tetragonal Ag2 Cu1 N1 Te4 (P-421m, no. 113) | r2SCAN meta-GGA | N(E) within ~0.4 eV of EF 0.481 states/eV per atom
orthorhombic Ge1 Mg1 Yb1 (Pnma, no. 62), neutral Ge-on-Mg antisite, supercell size: 24 atoms | r2SCAN meta-GGA (remark: doubtful) | N(E) within ~0.4 eV of EF 4.437 states/eV per atom
trigonal Al1 C2 Ta2 Zr3 (P3m1, no. 156), neutral vacant Zr site (site 3 of 3), supercell size: 32 atoms | TM | N(E) within ~0.4 eV of EF 0.616 states/eV per atom
hexagonal Ge1 Nb3 Ru3 Si2 (P-62m, no. 189) | HSE06 hybrid DFT | N(E) within ~0.4 eV of EF 0.454 states/eV per atom
rhombohedral Ag1 Au1 La1 Pd1 (R3m, no. 160) | r2SCAN meta-GGA | N(E) within ~0.4 eV of EF 0.388 states/eV per atom
rhombohedral Fe1 In1 O6 Zn3 (R3m, no. 160) | DFT (PBEsol) (remark: not the ground state) | N(E) within ~0.4 eV of EF 0.255 states/eV per atom | spin polarization P close to the Fermi level -67.07 % | maximum local spin moment 2.328 Bohr magnetons
hexagonal Bi1 Fe1 Sb1 Sc3 Ti3 (P-6, no. 174) | DFT (PBEsol) | N(E) within ~0.4 eV of EF 1.097 states/eV per atom | spin polarization P close to the Fermi level 4.64 % | maximum local spin moment 0.904 Bohr magnetons | magnetocrystalline anisotropy K per atom (K > 0 for an easy axis) -0.023 meV per atom | magnetocrystalline anisotropy energy density (positive for an easy axis) -0.185 MJ/m³ | mL (most magnetic element) 0.022 Bohr magnetons
tetragonal Al1 Si1 Y1 (I41md, no. 109), neutral Ar at an interstitial site, supercell size: 30 atoms | HSE06 hybrid DFT | N(E) within ~0.4 eV of EF 0.278 states/eV per atom
orthorhombic O8 Pb3 Sr1 Ti1 V1 (Amm2, no. 38) | DFT (PBEsol) | N(E) within ~0.4 eV of EF 0.299 states/eV per atom | spin polarization P close to the Fermi level 67.73 % | maximum local spin moment 0.571 Bohr magnetons
cubic Cr1 Ga6 La2 (Fm-3m, no. 225), neutral vacant La site, supercell size: 36 atoms | DFT (PBEsol) (remark: not the ground state) | N(E) within ~0.4 eV of EF 0.524 states/eV per atom | spin polarization P close to the Fermi level 19.04 %
tetragonal Bi2 K2 Sc2 Se1 (I4/mmm, no. 139) | DFT (PBEsol) | N(E) within ~0.4 eV of EF 0.330 states/eV per atom
CsCl-type RhIn (Pm-3m), Mg substituting for In, 1 in 16 | DFT (PBEsol) | N(E) within ~0.4 eV of EF 0.463 states/eV per atom
Hf3P (I-4), Ti substituting for Hf (14-fold site), 8.33% Ti | HSE06 hybrid DFT | N(E) within ~0.4 eV of EF 0.456 states/eV per atom
Sr2PtCd3Ga4 (P-4m2) | r²SCAN+SOC | N(E) within ~0.4 eV of EF 0.400 states/eV per atom
tetragonal Ba3 Rh4 Sn4 (I-42m, no. 121), Al dopant on a Sn site, substitution level 1/12 | HSE06 hybrid DFT | N(E) within ~0.4 eV of EF 0.464 states/eV per atom
trigonal ordered Sr0.75Ca0.25Al2 (P3m1, no. 156), neutral N at an interstitial site, supercell size: 36 atoms | LAK | N(E) within ~0.4 eV of EF 0.420 states/eV per atom